BEEF-vdW run on AlB2-type MgB2 [P6/mmm], magnesium-site scandium, 1-in-24 replacement finished: N(E) within ~0.4 eV of E_F = 0.221 states/eV per atom
r2SCAN-L run on Nb4O5 [P42/nmc], oxygen-site nitrogen (site 1 of 2), with 10% nitrogen finished: N(E) within ~0.4 eV of E_F = 0.368 states/eV per atom